r2SCAN run on Zn3AgCu2 (P4/mmm) finished: electron-phonon resistivity at 300 K = 4.9 μΩ-cm